{"formula": "orthorhombic In2Ga4AlSb7", "sg": "Imm2, no. 44", "xc": "PET-OMAD-S+D3(BJ) (machine-learned potential)", "remark": "without LO-TO splitting", "highest-frequency Γ mode without LO–TO splitting [cm⁻¹]": 329}